DFT results

the gas-phase reaction TaCl3(NMe2)2 → TaCl2(NMe2)2 + Cl was studied in a collision-limit estimate on r²SCAN-D4//PBE0-D3(BJ) (remark: not checked against measurements), where its upper limit of log10 k∞ (k∞ in s⁻¹) at 200 °C equals -25.5, its upper limit of log10 k∞ (k∞ in s⁻¹) at 300 °C equals -18.1 and its upper limit of log10 k∞ (k∞ in s⁻¹) at 400 °C equals -13.0. the gas-phase reaction MoF5(OMe) → MoF5 + OMe was studied in a collision-limit estimate on CCSD(T)//PBE0-D3(BJ) (remark: not checked against measurements), where its upper limit of log10 k∞ (k∞ in s⁻¹) at 200 °C equals -10.3, its upper limit of log10 k∞ (k∞ in s⁻¹) at 300 °C equals -5.1 and its upper limit of log10 k∞ (k∞ in s⁻¹) at 400 °C equals -1.5. the gas-phase reaction AlMe2(iPr-amd) → AlMe2 + iPr-amd (iPr-amd: N,N'-diisopropylacetamidinato) was studied in a collision-limit estimate on ωB97M-V//PBE0-D3(BJ) (remark: not checked against measurements), where its upper limit of log10 k∞ (k∞ in s⁻¹) at 200 °C equals -36.7, its upper limit of log10 k∞ (k∞ in s⁻¹) at 300 °C equals -26.8 and its upper limit of log10 k∞ (k∞ in s⁻¹) at 400 °C equals -19.8. the gas-phase reaction PCl3 → PCl2 + Cl was studied in a collision-limit estimate on PBE0-D3(BJ) (remark: not checked against measurements), where its upper limit of log10 k∞ (k∞ in s⁻¹) at 200 °C equals -17.7, its upper limit of log10 k∞ (k∞ in s⁻¹) at 300 °C equals -11.6 and its upper limit of log10 k∞ (k∞ in s⁻¹) at 400 °C equals -7.4. Within a collision-limit estimate on ωB97M(2)//PBE0-D3(BJ), the gas-phase reaction [BeBr2]2 → 2 BeBr2 (remark: not checked against measurements) is found to have an upper limit of log10 k∞ (k∞ in s⁻¹) at 200 °C of 6.4, an upper limit of log10 k∞ (k∞ in s⁻¹) at 300 °C of 8.3 and an upper limit of log10 k∞ (k∞ in s⁻¹) at 400 °C of 9.6. Within a collision-limit estimate on CCSD(T)//PBE0-D3(BJ), the gas-phase reaction Li(nacnac) → Li + nacnac (nacnac: N,N'-dimethyl-2,4-pentanediiminato) (remark: not checked against measurements) is found to have an upper limit of log10 k∞ (k∞ in s⁻¹) at 200 °C of -25.7, an upper limit of log10 k∞ (k∞ in s⁻¹) at 300 °C of -18.1 and an upper limit of log10 k∞ (k∞ in s⁻¹) at 400 °C of -12.8. the gas-phase reaction SbCl2(NHtBu) → SbCl2 + NHtBu was studied in a collision-limit estimate on r²SCAN-D4//PBE0-D3(BJ) (remark: not checked against measurements), where its upper limit of log10 k∞ (k∞ in s⁻¹) at 200 °C equals -7.3, its upper limit of log10 k∞ (k∞ in s⁻¹) at 300 °C equals -2.6 and its upper limit of log10 k∞ (k∞ in s⁻¹) at 400 °C equals 0.8. the gas-phase reaction Mg(OSiMe3)2 → Mg(OSiMe3) + OSiMe3 was studied in a collision-limit estimate on PBE0-D3(BJ) (remark: not checked against measurements), where its upper limit of log10 k∞ (k∞ in s⁻¹) at 200 °C equals -30.7, its upper limit of log10 k∞ (k∞ in s⁻¹) at 300 °C equals -22.0 and its upper limit of log10 k∞ (k∞ in s⁻¹) at 400 °C equals -15.9. Within a collision-limit estimate on ωB97M(2)//PBE0-D3(BJ), the gas-phase reaction SnMe3(nPr) → SnMe3 + nPr (remark: not checked against measurements) is found to have an upper limit of log10 k∞ (k∞ in s⁻¹) at 200 °C of -11.7, an upper limit of log10 k∞ (k∞ in s⁻¹) at 300 °C of -6.2 and an upper limit of log10 k∞ (k∞ in s⁻¹) at 400 °C of -2.4. the gas-phase reaction [Sn(NEt2)2]2 → 2 Sn(NEt2)2 was studied in a collision-limit estimate on r²SCAN-D4//PBE0-D3(BJ) (remark: not checked against measurements), where its upper limit of log10 k∞ (k∞ in s⁻¹) at 200 °C equals 8.3, its upper limit of log10 k∞ (k∞ in s⁻¹) at 300 °C equals 10.4 and its upper limit of log10 k∞ (k∞ in s⁻¹) at 400 °C equals 11.9. Within a collision-limit estimate on ωB97M-V//PBE0-D3(BJ), the gas-phase reaction TeI → Te + I (remark: not checked against measurements; spin-orbit coupling is treated only roughly) is found to have an upper limit of log10 k∞ (k∞ in s⁻¹) at 200 °C of -3.8, an upper limit of log10 k∞ (k∞ in s⁻¹) at 300 °C of -0.6 and an upper limit of log10 k∞ (k∞ in s⁻¹) at 400 °C of 1.6.